- GeBi2Se2Te2, sheet: LDA (VWN) (remark: doubtful: the gap is so narrow that the bands may be crossed or inverted) computed direct band gap 0.320 eV
- rock-salt BaS (space group Fm-3m): HSE06@PBE computed direct band gap 3.279 eV; vs experiment: smallest direct gap = 3.94 eV (NaCl structure, 2 K, at X)